Task: estimate the PET-OMat-S (machine-learned potential) result for TbRh2B2C (space group I4/mmm).
Answer: formation enthalpy -0.62 eV/atom

Q: What does AM05 give for TiNbC (space group R3m) (remark: doubtful: it includes the strain energy of another functional's geometry)?
A: The formation enthalpy is -0.61 eV/atom.

Task: estimate the DFT-r2SCAN result for Au3Al3SeS5 (space group Cm).
Answer: formation enthalpy -0.83 eV/atom

Q: What does PET-MAD-S 1.6 (machine-learned potential) give for Ba2SrCaSe3S (space group P1)?
A: The formation enthalpy is -2.38 eV/atom.

Q: What does SG4 give for CsLaTe2 (space group R3m) (remark: doubtful: it includes the strain energy of another functional's geometry)?
A: The formation enthalpy is -1.39 eV/atom.

Q: What does DFT (LDA) give for Mg2ZnHgSi4As8 (space group Pm) (remark: doubtful: it includes the strain energy of another functional's geometry)?
A: The formation enthalpy is -0.10 eV/atom.

Task: estimate the DFT (LDA) result for ScNbO4 (space group C2/m) (remark: doubtful: it includes the strain energy of another functional's geometry).
Answer: formation enthalpy -3.36 eV/atom

Task: estimate the SevenNet-l3i5 (machine-learned potential) result for double perovskite Ca2AlTaO6.
Answer: formation enthalpy -3.08 eV/atom

Task: estimate the DFT (LDA) result for HfNiGe (space group Pnma) (remark: doubtful: it includes the strain energy of another functional's geometry).
Answer: formation enthalpy -0.80 eV/atom

Q: What does DFT-r2SCAN give for Cs2PdS2 (space group Cmc21)?
A: The formation enthalpy is -1.05 eV/atom.

Task: estimate the PET-OMat-S (machine-learned potential) result for Fe6Co2PtNi (space group P4mm).
Answer: formation enthalpy -0.05 eV/atom

Task: estimate the DFT-HSE06 result for Mg2Ni3O8 (space group C2/m).
Answer: formation enthalpy -1.39 eV/atom